First-principles data

compound & theory & remark & yttrium 3d5/2 ionisation energy (interior line, approx. 4 Å below the surface, relative to vacuum, calibrated against a single measured line) [eV] \\
\hline
fluorinated bixbyite Y$_{2}$O$_{3}$(111) surface (9.3 F/nm²) & PBEsol ΔSCF on r²SCAN+rVV10 geometries & its lab check passed, but had no case like this; one of several forms of this termination; its calibration, in a metal, may not carry over & 160.67 \\